Calculations on UPtGa5 (P4/mmm) with DFT-PBEsol yield a formation energy per atom of -0.44 eV atom⁻¹.
With r²SCAN+SOC, we obtain for the scandium bismuth telluride ScBiTe (P4/nmm) a formation energy per atom of -0.84 eV atom⁻¹.
With RPA@r²SCAN, we obtain for NbAg4 intermetallic (I4/m) a formation energy per atom of 0.32 eV atom⁻¹.
With DFT (r2SCAN), we obtain for CaYCo2Ga intermetallic (Imm2) a formation energy per atom of -0.11 eV atom⁻¹.
With DFT (r2SCAN), we obtain for ordered MgSiSb0.5P0.5As (C2) a formation energy per atom of -0.35 eV atom⁻¹.
Calculations on the zirconium iridium nickel silicide Zr2IrNi3Si4 (P-4m2) with PET-OMat-S (machine-learned potential) yield a formation energy per atom of -0.85 eV atom⁻¹.
Calculations on ordered CdSi0.5Ge0.5O3 (R-3) (R-3 ordered phase, 0% dissimilar pairs) with DFT-PBEsol yield a formation energy per atom of -1.81 eV atom⁻¹.
With PET-OMat-S (machine-learned potential), we obtain for ordered Li2Sn0.5Si0.5S3 (Cm) a formation energy per atom of -0.98 eV atom⁻¹.